DFT results

compound	space group	theory	result
B4 Co11 Ho3	P6/mmm, #191	r2SCAN meta-GGA	magnetic moment at the boron sites with 4f moments omitted -0.03 Bohr magnetons
Ho2 K2 Pa1 S6	C2/m, #12	r²SCAN+rVV10	magnetic moment at the protactinium sites with 4f moments omitted 0.90 Bohr magnetons
Fe1 Ga12 Tb4	Im3̄m, #229	r2SCAN meta-GGA	magnetic moment at the iron sites with 4f moments omitted 2.39 Bohr magnetons
B1 Co4 Pr1	P6/mmm, #191	r2SCAN meta-GGA	magnetic moment at the boron sites with 4f moments omitted -0.08 Bohr magnetons
Ba1 Cu1 Nd2 O5	P4/mbm, #127	r²SCAN+U	magnetic moment at the copper sites with 4f moments omitted 0.63 Bohr magnetons
SmNpN2Te	P21/m	r2SCAN meta-GGA	magnetic moment at the neptunium sites with 4f moments omitted 1.83 Bohr magnetons; magnetic moment at the tellurium sites with 4f moments omitted -0.06 Bohr magnetons